First-principles data

Calculations on solid hydrogen peroxide (HO) (+2.4% isotropic strain within the (110) plane) with HSE06+D3 (remark: without LO-TO splitting) yield a highest zone-center phonon of 3446 cm⁻¹.
Calculations on CdTiN2 [R-3m, no. 166] with AM05 yield a volume of 11 Å³ per atom.
With r2SCAN, we obtain for InGa3P2Bi2 [Pm, no. 6] a mean distance from the Bi site to its 4 nearest neighbours of 2.761 Å.
With r2SCAN, we obtain for Mg4ZnS3Se2 [R3m, no. 160] (-0.5% isotropic strain within the (0001) plane) a lattice constant a of 4.024 Å, a lattice constant c of 49.76 Å, a density of 2.976 g/cm³, a mean distance to the nearest neighbour of 2.438 Å, a shortest distance from S to its first shell of neighbours of 2.333 Å and a longest distance from S to its first shell of neighbours of 2.458 Å.
With r²SCAN+rVV10, we obtain for HfCuNi [I4mm, no. 107] a formation energy of -0.3 eV per atom.
With PET-OMat-S (machine-learned potential), we obtain for Ni2CuAl3 [Cmmm] (at 10 GPa) (remark: without LO-TO splitting) a highest zone-center phonon of 369 cm⁻¹.
Calculations on HfZr3Cu2 [P4mm] with BEEF-vdW yield a volume of 19 Å³ per atom.
Calculations on InLiSn [F-43m] with WC yield a formation energy of -0.1 eV per atom.
With HSE06, we obtain for MgZrIrIn [F-43m, no. 216] (+1.5% isotropic strain within the (001) plane) a volume of 18 Å³ per atom.
With M06-2X, we obtain for ordered Ge0.125Si0.875 [Cm, no. 8] a computed smallest direct gap of 3.333 eV.
Calculations on MgCd2Zn3S6 [P3m1] with PBEsol yield an elastic constant C13 of 44.92 GPa, an elastic constant C33 of 122.0 GPa, an elastic constant C44 of 18.92 GPa, a Poisson's ratio (Hill average) of 0.344, a longitudinal speed of sound in a polycrystal of 4.898 km/s and a transverse speed of sound in a polycrystal of 2.387 km/s.
Calculations on Ba2MnTeO6 [Fm-3m, no. 225] with r2SCAN (remark: not the ground state; without LO-TO splitting) yield a highest zone-center phonon of 658 cm⁻¹.
Calculations on EuNi3 [R-3m] with PBEsol+U yield a magnetic moment of 1.7 μB per atom.
Calculations on Ti3VC2P2 [P3m1, no. 156] with PBEsol yield a bulk modulus of 210 GPa.
With B3PW91, we obtain for Li2Sn2Se3 [C2/m] a computed band gap of 1.1 eV.
With HSE06, we obtain for CaNiO2 [Cmcm] a largest spin moment on one atom of 0.001 μB.
With PBEsol+SOC, we obtain for RbCrTeS [Cm, no. 8] a magnetic moment of 0.8 μB per atom.
Calculations on TaPd3 [Pmmn, no. 59] with PBEsol yield an elastic Debye temperature of 332.7 K.
With SevenNet-l3i5 (machine-learned potential), we obtain for Y2ZnAl [Immm, no. 71] a volume of 23 Å³ per atom.
Calculations on BaCaZnAs2 [Cmc21, no. 36] with PET-OMat-S (machine-learned potential) yield a shear modulus (Hill average) of 26.59 GPa, a Young's modulus (Hill average) of 65.72 GPa, a Poisson's ratio (Hill average) of 0.236, a longitudinal speed of sound in a polycrystal of 4.017 km/s, a transverse speed of sound in a polycrystal of 2.362 km/s and an elastic Debye temperature of 258.7 K.
With r²SCAN+D4, we obtain for Rb3SbF6 [R3, no. 146] a mean electronic relative permittivity of 2.235, a long-wavelength refractive index (mean over directions) of 1.495 and a birefringence (extraordinary less ordinary index) of -0.024.
With PBEsol, we obtain for BaMnGe [P4/nmm, no. 129] a lowest optical phonon at the zone centre (negative if imaginary) of 60.29 cm⁻¹.
Calculations on NaAlSTe [I212121] with TASK yield a hole mass (harmonic mean over directions) of 1.507 m_e.
Calculations on HgTlAlSeTe3 [P1, no. 1] with PBEsol yield a shear modulus (Hill average) of 15.04 GPa, a Young's modulus (Hill average) of 38.36 GPa, a Poisson's ratio (Hill average) of 0.275, a longitudinal speed of sound in a polycrystal of 2.688 km/s and a transverse speed of sound in a polycrystal of 1.497 km/s.
With Stillinger-Weber (force field), we obtain for 15R-ZnS [R3m, no. 160] ([11-20] axis strained uniaxially by +2.4%) an energy relative to the unstrained cell of 2.104 meV/atom and a uniaxial stress, positive in tension of 1.540 GPa.
With PBEsol, we obtain for MgBeZn4Se6 [P3m1, no. 156] a bulk modulus of 63 GPa.
Calculations on KBiTi2O6 [P4mm, no. 99] with HSE06 (remark: doubtful: it relaxed to a cell whose proportions differ from the given one's by over 8%) yield a formation energy of -2.5 eV per atom.
With PBEsol, we obtain for Ca2AuBi [Fm-3m, no. 225] a volume of 26 Å³ per atom.
With MACE-MPA-0 (machine-learned potential), we obtain for CuPdZnGa [F-43m, no. 216] (remark: without LO-TO splitting) a highest zone-center phonon of 162 cm⁻¹.
With RPA@r²SCAN, we obtain for Ca2CdH6 [Fm-3m, no. 225] a formation energy of -0.2 eV per atom.
Calculations on Au2PSe4 [I-42m, no. 121] with PBEsol yield a volume of 24 Å³ per atom.
Calculations on Ca2Mg2AsSe2Cl [Imm2, no. 44] with HSE06 yield a formation energy of -1.6 eV per atom.